First-principles data

- monoclinic YLaO3 [C2/m, #12]: HSE06 hybrid DFT volume 15.0 Å³/atom